According to r²SCAN+U+rVV10, CuTcO4 (P3121, no. 152) has a formation energy of -1.29 eV/atom.